DFT results

According to r2SCAN, Sc12ZrAl3 intermetallic [#187] has a bulk modulus of 65 GPa. At the HSE06 level, the magnesium nickel oxide MgNiO2 [#123] shows a magnetic moment of 0.00 μB per atom. At the PBEsol level, the scandium indium oxide Sc2In4O9 [#165] shows a magnetic moment of 0.00 μB per atom. At the r2SCAN level, GdZn [Pm-3m] shows a formation energy of -0.35 eV per atom. According to r2SCAN, the (100) surface of Nb4Ni2C [Fd-3m] (no spin) has a surface energy of 2.96 J/m². According to HSE06, iridarsenite (IrAs2) [P21/c] has a calculated least direct gap of 1.63 eV and a calculated band gap with spin-orbit coupling of 1.33 eV. When IrAs2 (P21/c) is measured, the optical gap is 1.0 eV (arsenopyrite type, powder, 298 K, approximate value, diffuse reflectance). According to r2SCAN, TaVW intermetallic [#129] has a magnetic moment of 0.00 μB per atom. According to r2SCAN, Y2MgNi2 intermetallic [#65] has a formation energy of -0.33 eV per atom. According to r2SCAN, the S_i defect in wurtzite-derived manganese germanium nitride has a binding energy of one added S atom of -3.37 eV, a volume that one added S atom takes up of 19.1 Å³ and a change of the cell's net moment with one S atom added of 0.00 μB. According to r2SCAN, La32Co2Ni22Rh8C [#42] (non-spin-polarized) has a density of 7.53 g/cm³, a cohesive energy of 4.81 eV/atom and a states at Fermi level of 0.674 per eV per atom. At the r2SCAN level, the (001) surface of Ag4SbSe5 [I4/m] shows an adsorption energy of CO by r2SCAN of -0.27 eV. At the r2SCAN level, the (10-1) surface of lanthanum magnesium iridium oxide La2MgIrO6 [#14] shows a surface energy of 1.50 J/m². At the r2SCAN level, Ta2Be [I4/mcm] shows a volume of 14.8 Å³ per atom. According to r2SCAN, the thorium hafnium carbide ThHf4C5 [#166] has a bulk modulus of 215 GPa. According to HSE06+D3, CuInSiTe4 [#82] has a calculated band gap of 1.49 eV. According to r2SCAN, the (121) surface of niobium rhenium silicide NbReSi [#46] has a surface energy of 2.60 J/m². At the r2SCAN+rVV10 level, a Pr2C2I(100) slab [#15] shows a work function of 3.89 eV. According to r2SCAN, dilute-limit Zn incorporation in hafnium titanium nitride HfTi5N5 [#12] has a heat of solution of Zn on N's site of 3.90 eV, a heat of solution of Zn on N's site at saturation of 4.20 eV and a change of volume by one atom of Zn on N's site of 13.1 Å³. According to r2SCAN, CrSi17N24 [#6] has a shear modulus of 122 GPa and a Young's modulus of 314 GPa. At the r2SCAN+rVV10 level, a neodymium diselenide(11-2) slab [#14] shows a surface energy of 0.76 J/m². According to the study of doping limits (r2SCAN, against HSE06's band edges), ε-oxovanadium(V) phosphate [#9] has a n-type doping limit below the conduction-band bottom of -1.05 eV, a p-type doping limit above the valence-band top of 1.84 eV and a lower doping limit of -1.05 eV. According to an optimally tuned hybrid with spin-orbit coupling, chalcopyrite MgSnP2 has a calculated band gap of 2.25 eV. At the DD-r2SCANH with spin-orbit coupling level, CsSbCl4 [#13] shows a calculated band gap of 5.47 eV. At the r2SCAN level, the (02-1) surface of Zr15MoO32 [P1] shows a surface energy of 1.47 J/m². At the r2SCAN level, the (010) surface of platinum antimonide Pt3Sb2 [#72] shows a surface energy of 0.69 J/m². At the r2SCAN level, TiPt5Ga intermetallic [#123] shows a formation energy of -0.80 eV per atom. At the r2SCAN+rVV10 level, the barium tantalum oxide BaTaO3 [#221] shows a density of 8.95 g/cm³, an energy above competing phases of 30 meV/atom, a cohesive energy of 7.04 eV/atom and a states at Fermi level of 0.23 per eV per atom. According to PBEsol, TiCr3Ge2C2 [P3m1] (remark: the magnetic order is undecided) has a largest atomic moment of 0.43 μB, a magnetisation of 0.00 T, a size of the spin polarisation at Fermi level of 0.00 % and a lead of parallel spins over the best other order of -3 meV per magnetic atom. According to r2SCAN, the (10-14) surface of tin arsenide Sn4As3 [#166] has a work function of 4.28 eV. According to a search for surface states (r2SCAN), the strontium oxide SrO3 [#41] (remark: may differ on a face or cut of like energy) has a calculated semilocal surface band gap of 2.81 eV. At the the study of doping limits (r2SCAN+rVV10, against HSE06's band edges) level, chalcopyrite zinc silicon diarsenide shows a n-type doping limit below the conduction-band bottom of 0.38 eV and a p-type doping limit above the valence-band top of -0.40 eV. According to r2SCAN, AsIO5 [Cc] has an electronic permittivity by r2SCAN of 4.03.